First-principles data

[r2SCAN] monoclinic PtTe5 (platinum telluride) (space group P2/m), (100) slab, 5.1 Å slab (remark: doubtful): work function = 5.11 eV
[PBEsol] tetragonal TiMnSb (titanium manganese antimonide) (space group P4/nmm), (100) slab, 8.1 Å slab: work function = 4.05 eV
[r2SCAN] CaTaIr (space group P4/nmm), (100) surface, 4.5 Å film: work function = 2.63 eV
[N12] monoclinic WSb2S (space group C2/m), (110) slab, 9.4 Å slab: work function = 4.11 eV
[PBEsol] orthorhombic Cu3SbTe4 (space group Pmn21), (110) slab, 11.1 Å slab: work function = 4.98 eV
[MS-PBEl] rhombohedral titanium(I) fluoride (space group R-3m), 2D sheet, 2L: work function = 3.87 eV
[vdW-DF-cx] Nb4V2Mo3 (space group P-3m1), (11-20) surface, 9.0 Å film: work function = 4.18 eV
[HISS+SOC] cubic AuNiSb (gold nickel antimonide) (space group F-43m), (110) slab, 8.5 Å slab: work function = 4.86 eV
[GAM] orthorhombic La3Pt3P2 (lanthanum platinum phosphide) (space group Cmcm), (001) slab, 7.7 Å slab: work function = 3.73 eV
[BEEF-vdW] tetragonal intermetallic Ti2NiAu (space group P4mm), (110) slab, 4.5 Å slab: work function = 4.34 eV
[r2SCAN] tetragonal Ni6SnTe2 (nickel tin telluride) (space group I4mm), (100) slab, 3.7 Å slab: work function = 4.52 eV
[LDA] MgAgSn (space group F-43m), (110) surface, 9.1 Å film: work function = 4.54 eV